According to PBE0-D3(BJ), gaseous InMe2(OSiH3) has a dipole moment of the molecule, μ of 3.61 D, a highest occupied molecular orbital (HOMO) energy of -7.54 eV, a calculated HOMO–LUMO gap of 6.49 eV, a zero-point energy (ZPE) of 261.5 kJ/mol, a S°(298 K) of 436 J/(mol K) and a strongest IR band position (harmonic) of 1006 cm^-1.
At the rev-vdW-DF2//r²SCAN+rVV10 level, the reaction Ge2H6(g) → GeH3* + GeH3* (dissociative adsorption; GeH3 goes to the Si atom and GeH3 to the P atom) at the two atoms of one dimer (bare Si and bare P) on otherwise H-covered Si(001)-2×1 (2.36 nm² cell) (remark: r2SCAN+rVV10 missed its lab check on barriers) shows an E_a from the adsorbed state of 0.54 eV, an energy of the transition state above the separated reactants of 0.13 eV, a reverse barrier of 0.92 eV and an overall kinetic barrier (largest cumulative energy climb between any state and a later one) of 0.54 eV.